First-principles data

## Pt7Cu (space group Fm-3m)
OFR2 results
N(E) within ~0.4 eV of EF: 1.205 states/eV per atom

## Cd2SeTe (space group Pmn21), (110) surface, 8.0 Å film
DFT (LDA) results
electron affinity χ: 4.69 eV

## (100) Cu₃Ca₂O₅ surface (space group Cmmm), 3.8 Å slab
DFT-HSE06 results
remark: doubtful: it includes the strain energy of another functional's geometry
surface energy per unit area: 1.07 J/m^2

## La₂H₂Cl₃I (space group P3m1), Clᵢ⁰ center, supercell size: 32 atoms
rVV10 results
net magnetic moment of the simulation cell (spin only): 1 μ_B
max. atomic spin moment ms: 0.369 μ_B

## ZnTa₄C₂P (space group P6̄m2), Ge_C center, 1 out of 8
DFT-PBEsol results
substitutional energy: 4.06 eV

## Sn₂CaRb₂Se₄ (space group C2/m)
BEEF-vdW results
remark: doubtful: it includes the strain energy of another functional's geometry
E_form: -1.09 eV/atom

## BiNa₃O₄ (space group I4/mmm)
DFT-PBEsol results
remark: doubtful: it relaxed to a cell whose proportions differ from the given one's by over 8%
E_onset (α = 10 μm⁻¹): 1.596 eV
reflectivity at 589 nm: 21.09 %
real part of the complex refractive index at 589 nm: 2.446
imaginary refractive index (589 nm): 0.724
real part of the complex refractive index at 193 nm: 1.680
imaginary refractive index (193 nm): 1.159

## Pd₂HfP₂ (space group P3̄m1), Hf_P⁰ center, supercell size: 30 atoms
DFT-r2SCAN results
N(E) within ~0.4 eV of EF: 0.455 states/eV per atom

## (001) FeSc₄Te surface (space group C2/c), 5.1 Å slab
DFT-r2SCAN results
calculated band gap: 0.00 eV

## YLu2TaO7 (space group Cmcm), Cd substituting for Lu, 1 in 8
DFT-PBEsol results
remark: doubtful: the moment doesn't fit the electron count, so bands are partly filled on this k-mesh
net magnetic moment of the simulation cell (spin only): 0.845 μ_B
max. atomic spin moment ms: 0.249 μ_B

## ReMoTaS₆, two-dimensional (2D) nanosheet
vdW-DF3-opt1 results
electron affinity χ: 4.60 eV

## Cr₄MoNb (space group F4̄3m), Re_Mo center, 1 out of 4
DFT-r2SCAN results
a: 6.829 Å
average nearest-neighbor distance at the 16-coordinate dopant site: 2.854 Å
change in average atomic volume: -0.555 %

## Hf2Zr2S3Se5 (space group P1), Br substituting for Se (site 4 of 5), 1 in 10
HSE06+D3(BJ) results
calculated widest band gap in the vicinity of the Fermi level: 0.727 eV
calculated ε(lowest unoccupied) − ε(highest occupied): 0.000 eV

## MoHfO₅ (space group C2/c)
r²SCAN+D3(BJ) results
calculated band gap: 2.49 eV

## MgNiSi (space group Pnma)
HSEsol results
N(E) within ~0.4 eV of EF: 0.283 states/eV per atom

## Ag₃HfS₄ (space group P4̄3m), Sc_Hf center, 1 out of 4
AM05 results
N(E) within ~0.4 eV of EF: 0.747 states/eV per atom

## AuK₂Cs₃As₂ (space group R3̄m)
DFT-HSE06 results
calculated Eg (direct): 1.956 eV

## (010) MoZr₃C₂N₂ surface (space group Cm), 6.4 Å slab
DFT-PBEsol results
surface energy per unit area: 2.84 J/m^2

## (110) V₂Ba₂O₇ surface (space group C2/m), 6.2 Å slab
HSE12s results
IP: 6.74 eV

## ScInW2O8 (space group P-3m1), neutral O vacancy (1-fold site), 36-atom cell
DFT-HSE06 results
calculated widest band gap in the vicinity of the Fermi level: 2.975 eV
calculated ε(lowest unoccupied) − ε(highest occupied): 2.975 eV

## DyCuOSe (space group P4/nmm)
HSE12s results
remark: not the ground state
magnetization M: 1.25 Bohr magnetons per atom

## CrMo₃C₄ (space group Imm2)
MACE-MPA-0 (machine-learned potential) results
cell volume per atom: 9.9 Å³/atom

## Al3PAs2 (space group C2), (100) surface, 17.8 Å film
r²SCAN+rVV10 results
calculated band gap: 1.31 eV

## Co₃FeN₄ (space group P4̄3m)
rSCAN results
remark: doubtful: it includes the strain energy of another functional's geometry
CoN–FeN mixing energy (F4̄3m endmembers as reference): -13.00 meV per atom